DFT results

Ce(CN2)F [Cmcm] by r²SCAN shifted to the HSE06 gap → direct absorption onset at α = 1 μm⁻¹ 3.58 eV, calculated onset–gap separation (E_onset − E_gap) 0.05 eV, direct absorption onset at α = 10 μm⁻¹ 5.91 eV, direct absorption coefficient at 589 nm 0.00 per μm, theoretical maximum power conversion efficiency of a 0.5 μm thick solar cell from direct absorption 0.8 %